N diffusion toward the bulk at the Si-terminated TaSi₂(101̄2) surface, 1.0 N atoms/nm², from its most stable site up to 2.15 Å deep to that 2.15 to 4.3 Å deep / BEEF-vdW + harmonic transition-state theory on rescaled rev-vdW-DF2 geometries and vibrations (remark: not checked against measurements; rough, as the saddle is mainly a motion of other atoms; the saddle leads to a state with a displaced host atom) / lg(k/s⁻¹) at 200 °C -1.4 / lg(k/s⁻¹) at 300 °C 1.1 / lg(k/s⁻¹) at 400 °C 2.9
the reaction 8 AlH3(N(CH3)3)(g) + RuCl2(CO)3(g) → RuAl6(s) + 2 AlCl(g) + 8 N(CH3)3(g) + 3 CO(g) + 12 H2(g) / RPBE//rev-vdW-DF2 (remark: this method missed its lab check, putting depositions too far uphill) / ΔE_rxn (electronic) -1.13 eV / ΔG at 200 °C with each gas at 1 bar -11.38 eV / ΔG at 300 °C with each gas at 1 bar -13.35 eV / ΔG at 400 °C with each gas at 1 bar -15.33 eV
a single Ru adatom at a B step (with a triangular microfacet), with Bi in every third site of its edge, of Ru(0001) / RPBE (remark: the adatom is metastable, as it's lower once it enters or rearranges the surface; functionals disagree on its spin; the added element's arrangement is assumed) / step-foot site energy referenced to the terrace -0.447 eV
the gas-phase reaction AlCl2(NMe2) → AlHCl2 + MeN=CH2 / transition-state theory on r2SCAN-D4//PBE0-D3(BJ) (remark: not checked against measurements; the saddle lies below the separated products) / log10 of the HPL rate constant k∞ in s⁻¹ at 200 °C -3.2 / log10 of the HPL rate constant k∞ in s⁻¹ at 300 °C -0.3 / log10 of the HPL rate constant k∞ in s⁻¹ at 400 °C 1.8
substitutional Zn at a lattice site 4.5 Å below the stepped Rh(211) surface / rev-vdW-DF2 (remark: this method missed its lab check on pure metals) / substitutional energy of Zn at the Rh site (μ_Zn and μ_Rh from the pure solids) -0.30 eV
dried amorphous SiO2, with strained, exposed Si and 1.4 free OH per nm², reaction O-H* + Ru(tmm)(CO)3 → O-Ru(CO)3(tmm·H)* (Ru(tmm)(CO)3 = tricarbonyl(trimethylenemethane)ruthenium) at a full inhibitor layer of aniline (bound by aniline → C6H6N* + H*; 1.4 per nm²), 1.45 nm² cell, gas at 10 Pa / transition-state theory on optB88-vdW//r2SCAN+rVV10 (remark: not checked against measurements; a higher saddle may lie on the way; an unconfirmed saddle; one patch of a glass that a learned potential made; the product can fall back, so it assumes a further step that takes 1 s; the slab has a lower form; with estimated vibrations) / log10 of the site-normalised net rate (s⁻¹) at 150 °C, parallel reactions not considered -5.8 / log10 of the site-normalised net rate (s⁻¹) at 250 °C, parallel reactions not considered -7.2 / log10 of the site-normalised net rate (s⁻¹) at 350 °C, parallel reactions not considered -8.3
wurtzite Al0.75Sc0.25N with Si on 2.08% of the cation sites and C on 2.08% of the anion sites, stress-free, one quasi-random Al35Sc12SiCN47 cell / DFT (LDA) (remark: the same calculation in r2SCAN+rVV10 missed its lab check) / kt² 20.4 %
ZrO₂ in the tetragonal P42/nmc structure with Ba replacing 3.12% of the cations, charge-balanced by vacancies on 1.56% of the O sites, clamped to the polar phase's (001) plane at -3% biaxial strain, in its own lowest orientation, one quasi-random Zr31BaO63 cell / DFT (LDA) (remark: the same calculation in r2SCAN+rVV10 missed its lab check; functionals disagree widely) / one third of the trace of the static dielectric tensor at fixed strain 37.5 / zero-frequency relative permittivity along the film normal at constant strain, with the tetrad axis parallel to the normal 22.2 / smallest principal component of the clamped static dielectric tensor 22.2 / intermediate principal static κ at fixed strain 41.8 / largest eigenvalue of the static dielectric tensor at fixed strain 48.6
PdHg intermetallic in P2₁3, r2SCAN structure / LAK + Boltzmann transport with a constant mean free path (remark: not checked against measurements) / transverse orbital magnetoresistance Δρ/ρ at Bλ = 100 T nm (averaged over three axes) 2.5 % / transverse orbital magnetoresistance Δρ/ρ at Bλ = 1000 T nm (averaged over three axes) 61 % / orbital LMR at B × MFP = 100 T nm (mean of three axes) 2.1 % / orbital LMR at B × MFP = 1000 T nm (mean of three axes) 39 %
Br-covered Ge(100) at 4.7 Br atoms/nm², starting from the clean p(2×2) buckled-dimer surface, reaction 1/2 Br2(g) → Br(surface), 1.28 nm² cell / r2SCAN+rVV10 (remark: this method missed its lab check on metals) / average ΔE of reaction over the coverage range from zero to the present coverage -1.96 eV / ΔEr averaged over the coverage interval starting at 3.1 nm⁻² and ending at this coverage -1.85 eV
lone Y atom on a substrate-free pristine 1H-MoTe₂ single layer, at the transition state for passing through / r2SCAN+rVV10 / energy penalty for distorting the sheet 3.99 eV
elementary step SiH₂N(CH₃)₂* → N(CH₃)₂* + SiH₂* on Si-terminated RhSi(011) in the MnP structure (b < a < c setting) / r2SCAN+rVV10//rev-vdW-DF2 (remark: the same calculation in rev-vdW-DF2 missed its lab check) / forward activation barrier from the adsorbed reactant 0.67 eV
S at the Σ3 (110) twist grain boundary in bcc Mo, one solute atom per 0.84 nm² / RPBE (remark: the same calculation in r2SCAN missed its lab check) / E_seg,min (from a bulk Mo substitutional site, negative if bound) -0.52 eV
reactant complex of the gas-phase oxidative addition NbCp(CO)3 + NH3 → NbH(NH2)Cp(CO)3, singlet / PBE0-D3(BJ)//ωB97X-D3(BJ) (remark: not checked against measurements) / enthalpy minus the summed enthalpies of the isolated reactants, all at 298 K -119.8 kJ mol⁻¹
Si(111) capped by a monolayer of F, one on each topmost Si, etch step (*Si)3SiF + H(g) → (*Si)2SiHF + *Si• (H• breaking the Si-Si back bond), 1.15 nm² cell / HSE06-D3(BJ)//r2SCAN+rVV10 with a ωB97M-V cluster correction (remark: not checked against measurements) / E_ads before reaction (negative = bound) 0.01 eV
substitutional Al on the Si site 0.5 Å below the Si/Ti-terminated C54-TiSi₂(131) surface, axes a < b < c / rev-vdW-DF2 / Δz of Al from the topmost clean-surface atoms (positive outward) -0.43 Å / displacement Δr of Al from its nominal lattice site 0.14 Å / distance between Al and the closest Si atom 2.55 Å / distance between Al and the closest Ti atom 2.67 Å / q_Bader(Al) 0.78 e / largest atomic displacement in the host lattice 0.17 Å
interstitial F in amorphous In-Zn oxide (In:Zn = 1:3), at a site where it rests at charge -1 as a fluoride ion, with F bonded to Zn at 2.06 Å, Zn at 2.10 Å, Fermi level at the conduction band minimum, against ½F2 / DFT-r2SCAN (remark: a learned potential made the glass; not checked against measurements; one site in one model) / formation energy of the defect in the -1 charge state -2.52 eV
NH₂ on p(2×1)-O/W(110), 0.5 ML O in threefold hollows, coverage 0.88 per nm², intact / r2SCAN+rVV10 / shortest N(adsorbate)-W(surface) bond length 2.12 Å / largest N-H bond length change, adsorbed minus free molecule -0.010 Å
the gas-phase dissociative electron attachment e⁻ + ZrF(OH)2 → ZrF(OH)⁻ + OH / ωB97M-V//ωB97X-D3(BJ) (remark: not checked against measurements) / 0 K thermochemical limit for the reaction 4.88 eV
sapphire (alumina), defect pair of substitutional Si on the Al site and a missing O atom, charge 0, spin 1/2, about C1 symmetry, nucleus: O with 1 Si at 1.78 Å and 3 Al at 1.86 to 2.03 Å, 1.78 Å from the atom with the most spin / DD-PBE0 on HSE06 geometries (remark: this charge is never the stable one) / a_iso(¹⁷O) -37.5 MHz / b(¹⁷O) in A∥ = a + 2b -4.33 MHz / oxygen-17 quadrupole coupling constant (QCC) 3.15 MHz / N↑ − N↓ in the atom's Voronoi cell 0.025 electrons
second TS of H₃PO₄-promoted hydrolytic Si–N bond scission in aqueous Si(NH₂)₃-N(SiH₃)₂ (a molecular model of silicon nitride), 3 further explicit waters, etchant at 1 mol/L, associative path; at this point: 2 H transfers / B3LYP-D4/C-PCM / Si–N distance to the leaving group 1.749 Å / magnitude of the imaginary vibrational frequency 965 cm⁻¹
SiHI₃ adsorbed on NiSi(111) exposing both Ni and Si atoms / detailed balance with unit sticking on optB88-vdW//rev-vdW-DF2 (remark: the same calculation in rev-vdW-DF2 missed its lab check on binding energies) / log10 of the desorption rate constant in s⁻¹ at 200 °C 8.3 / log10 of the desorption rate constant in s⁻¹ at 300 °C 9.7 / log10 of the desorption rate constant in s⁻¹ at 400 °C 10.7
reaction MgH(OH)(g) + e⁻ → MgH⁺(g) + OH⁻(g) + e⁻ / CCSD(T)//ωB97X-D3(BJ) (remark: not checked against measurements) / 0 K thermochemical limit for the reaction 9.96 eV
Zn–Tc pair (neutral atoms, isolated), lowest electronic state found, head-on collision, by centre-of-mass energy / scalar-relativistic LDA (remark: not checked against measurements) / distance of closest approach r0 at E = 1000 eV 0.609 Å / distance of closest approach r0 at E = 3000 eV 0.4349 Å
m-zirconia, interstitial P / DD-RSH-CAM (remark: a lower state may be missing; this method missed its lab check) / (+/3+) level relative to the valence band maximum 4.02 eV / (+/3+) level's depth below the conduction band minimum 2.27 eV / (−/+) level relative to the valence band maximum 4.87 eV / (−/+) level's depth below the conduction band minimum 1.41 eV / (3−/−) level relative to the valence band maximum 5.09 eV / (3−/−) level's depth below the conduction band minimum 1.20 eV
atomic Cl adsorbed on β-Si3N4(0001) with 6.0 Si-H and 6.0 NH per nm², coverage 0.67 per nm² / rev-vdW-DF2//r2SCAN+rVV10 (remark: not checked against measurements; the gap nearly closes, so it's sensitive to the cell and method) / ΔE_ads (negative means binding) -1.41 eV / adsorption energy per half Cl₂ molecule consumed, free Cl₂ as reference 0.01 eV
Si2ON2 in Cmc21, In on Si's site, with the pure elements as reservoirs / r2SCAN with HSE06 band edges (remark: not converged with the cell's size; not checked against measurements) / formation energy ΔEf with the Fermi level at the center of the bandgap 4.38 eV / favoured charge state with the Fermi energy at the middle of the band gap -1 e
(112̄6)[11̄00] STGB in hcp Os / DFT-r2SCAN (remark: not checked against measurements) / separation energy 5.64 J/m²
coherent epitaxial film of Al₀.₂₅Ga₀.₇₅As on the (001) surface of GaAs, mean line of the regular Ga atoms inside the Al0.25Ga0.75As in a stack / HSE06 ΔSCF (remark: one small model of the interface; the alloy is an ordered stand-in; includes this model's interface dipole) / gallium 2p binding energy minus its average over the interior of the GaAs 0.04 eV
MgO in Fm-3m, Se on O's site, neutral, 1e20 defects/cm³ / r2SCAN + T-matrix and Boltzmann transport (remark: this method missed its lab check) / suppression of the phonon thermal conductivity at 300 K 31 % / defect contribution to the thermal resistivity at 300 K 8.3 m K/kW
amorphous oxide with a metal composition of In:Ga:Zn = 5:1:6, Zn atom (with a share of the trapped electrons; neighbours O at 2.00, 2.24 and 2.26 Å; H at 1.67 Å; nearest metal Zn at 2.46 Å; 1.67 Å from the defect) at an O vacancy holding one H (charge -1; as H on metal; the missing O was bonded to 1 In and 3 Zn; nearest metals Zn at 1.6 Å, Zn at 1.8 Å, In at 2.0 Å, Zn at 2.2 Å and Zn at 3.1 Å) / LAK on r2SCAN geometries (remark: such values missed their lab check; a learned potential made the glass; it may ionize in a larger cell; metals trap two of the electrons, and in HSE06 such forms are almost never as stable as charge +1) / ⁶⁷Zn quadrupole coupling constant (C_Q) 10.9 MHz / electric field gradient asymmetry parameter 0.56
Y(EtCp)3 adsorbed on bare Cu(111), coverage 0.67 per nm², intact / vdW-DF2 (remark: the same calculation in r2SCAN+rVV10 missed its lab check) / ΔE_ads (negative means binding) -0.85 eV